Computed values

* Y3PdAg2 (P4/mmm): HSEsol computed electronic band gap 0.00 eV